CrNi5 in Cmmm / r2SCAN / N(E) within ~0.2 eV of EF 1.034 states/eV per atom / spin polarization ratio near the Fermi energy 6.37 % / maximum spin magnetic moment on a single atom 2.488 μB
Ba2MgIn3 in Cm / mBEEF / N(E) within ~0.2 eV of EF 0.489 states/eV per atom